Simulation summary

Calculations on a Zn atom (neighbours O at 1.86, 1.86 and 1.98 Å; nearest metal Zn at 3.01 Å; 2.18 Å from the defect) at an O vacancy (charge +1; the missing O was bonded to 2 In, 1 Ga and 1 Zn; nearest metals In at 1.9 Å, Zn at 2.2 Å, Ga at 2.3 Å, In at 2.8 Å and Zn at 3.7 Å) in amorphous InGaZnO_x (In/Ga/Zn molar ratio 2/1/3) with LAK on r²SCAN geometries (remark: a learned potential made the glass; this form is never the stable one in HSE06) yield a net s spin on the atom (in its PAW sphere) of -0.001 electrons, a net p spin on the atom (in its PAW sphere) of 0.011 electrons and a net d spin on the atom (in its PAW sphere) of 0.016 electrons.
Calculations on a free pair of neutral zinc and silver atoms (lowest electronic state found) with scalar-relativistic r²SCAN yield an energy of the next electron configuration found above the lowest (0.35 Å apart) of 0.42 eV, an energy of the next electron configuration found above the lowest (0.4 Å apart) of 0.34 eV, an energy of the next electron configuration found above the lowest (0.45 Å apart) of 0.85 eV, an energy of the next electron configuration found above the lowest (0.5 Å apart) of 0.16 eV, an energy of the next electron configuration found above the lowest (0.7 Å apart) of 0.87 eV and an energy of the next electron configuration found above the lowest (0.8 Å apart) of 0.09 eV.
Calculations on the loss of one H atom from adsorbed CH3CH(CH2)OH to the Ru(0001) surface, leaving CH3C(CH2)OH* and H* with rev-vdW-DF2 (remark: this method missed its lab check) yield an activation barrier from the adsorbed reactant of 0.40 eV.
With rev-vdW-DF2//r²SCAN+rVV10, we obtain for initially bare monoclinic HfO2(-111), after adsorbing 5.3 HF per nm² (1.31 nm² cell) (remark: a rebuilt layer, which a real surface needn't reach) a shift of the vacuum level from the unmodified surface (against the potential deep in the slab) of -0.08 eV.
With PBEsol ΔSCF on r²SCAN geometries, we obtain for Ag on Ga's site in InGaZnO4 (P2/m) (Ga and Zn ordered in rows, charge -2, atom: O with 1 Ga at 1.81 Å, 2 Zn at 1.90 to 2.05 Å and 1 Ag at 2.29 Å, 2.3 Å from the defect) (remark: such values missed their lab check) a core-level O 1s binding-energy shift (relative to the same site in the perfect crystal) of -1.40 eV and a core-level O 1s binding-energy shift (relative to the mean over O's sites in the perfect crystal) of -1.13 eV.
Calculations on the reaction Si-O + HF → Si-F + H-O of one molecule with one Si-O bond in amorphous SiOₓ with x = 1.5 (modelled as Si44O66) (at one 1.65 Å bond picked for a low transition state, with the attacked Si bonded to 3 O and 1 Si, and the leaving O to 2 Si at an angle of 136° to the bond) with transition-state theory on r²SCAN+rVV10 (remark: not checked against measurements; the glass is a bond-switching model; the highest of 2 saddles; no tunnelling or back reaction) yield a log10 of the prefactor in s⁻¹ (including the zero-point term, 25 °C) of 12.2, a log10 of the rate constant in s⁻¹ (once the molecule is beside the bond, 400 °C) of 6.3, a log10 of the rate per bond in s⁻¹ (in equilibrium with the gas at 1 bar, 400 °C) of 2.8, a log10 of the prefactor in s⁻¹ (including the zero-point term, 400 °C) of 11.8, a log10 of the rate constant in s⁻¹ (once the molecule is beside the bond, 900 °C) of 8.5 and a log10 of the rate per bond in s⁻¹ (in equilibrium with the gas at 1 bar, 900 °C) of 3.9.
With DFT-PBEsol, we obtain for amorphous Ta54C36N10 (melt-quenched) (remark: some light atoms bonded to each other; one sample is partly crystalline; a learned potential made the glass) a shortest distance from N to the nearest N of 2.52 Å, a shortest distance from N to the nearest C of 2.47 Å, a shortest distance from N to the nearest Ta of 1.96 Å, a shortest distance from C to the nearest C of 1.39 Å, a shortest distance from C to the nearest Ta of 2.00 Å and a shortest distance from Ta to the nearest Ta of 2.62 Å.
Calculations on the reaction N-MoF5* + NH3 + NH3 → N-MoF4(NH2)* + NH3·HF (co-reactant's ligand exchange; following N-H* + MoF6 → N-MoF5* + HF; the grafted Mo is bonded to one N of the surface; one surface proton has also moved) on β-Si3N4(0001) with 6.0 NH2 and 6.0 NH per nm² (1.50 nm² cell) with RPBE//r²SCAN+rVV10 (remark: not checked against measurements) yield a co-adsorption energy of both molecules before reaction (negative if bound) of -0.12 eV and a reaction energy (from the separated reactants to the adsorbed products, before desorption) of 0.51 eV.
Calculations on Sr on Si's site in 3C-SiC (F-43m) with DD-RSH-CAM yield a distance from the Sr atom to its nearest neighbour, C (charge -1) of 2.27 Å, a displacement of the Sr atom from the lattice site (charge -1) of 0.22 Å, a distance from the Sr atom to its nearest neighbour, C (charge -2) of 2.30 Å and a displacement of the Sr atom from the lattice site (charge -2) of 0.02 Å.
Calculations on polar orthorhombic (Pca21) HfO2 with Er on 6.25% of the cation sites and compensating vacancies on 1.56% of the O sites ((111) film at -2% biaxial strain, one quasi-random Hf30Er2O63 cell) with DFT-r2SCAN (remark: not checked against measurements) yield a lattice constant a of 5.208 Å, a lattice constant b of 5.010 Å and a lattice constant c of 5.065 Å.
Calculations on wurtzite-type GaN in bulk form (stress-free) with r²SCAN+rVV10 (remark: not checked against measurements) yield a calculated band gap of 2.32 eV.
With DFT-HSE06, we obtain for an O2_i molecule in a-In-Ga-Zn-O at an In:Ga:Zn atomic ratio of 4:2:3 (at a site beside a void where it rests at charge 0 as a triplet O2 molecule, with O bonded to In at 2.51 Å, In at 2.64 Å, and O bonded to no metal) (remark: a learned potential made the glass; not checked against measurements, and a related check on crystals missed; one site in one model) an effective correlation energy U of 0.59 eV.